First-principles data

When Pb2HfVO6 (P4mm) is calculated with PBE+U, the net magnetic moment is 0.00 μB per atom.

When Ti4CrN3 (P63/mmc) (on the lattice of Ti4AlN3) is calculated with PBEsol, the net magnetic moment is 0.33 μB per atom.

When FeNiSSe (Pmm2) (under biaxial strain of -1% in the (001) plane) is calculated with rev-vdW-DF2, the net magnetic moment is 0.00 μB per atom.

When SnReSe4 (P2/m) (at 1.5 GPa) is calculated with r2SCAN+rVV10, the net magnetic moment is 0.11 μB per atom.

We ran HSE06 on Mo2F5 (C2/c) (lattice fixed to that of Cr2F5) and found that its net magnetic moment is 1.00 μB per atom.

We ran PBEsol on Cd2MnTe3 (Cm) and found that its net magnetic moment is 0.00 μB per atom.

We ran WC on MnFe (Pm-3m) and found that its net magnetic moment is 1.51 μB per atom.

When Sr2GdAs6 (P2_1/c) is calculated with PBE+U, the net magnetic moment is 0.85 μB per atom.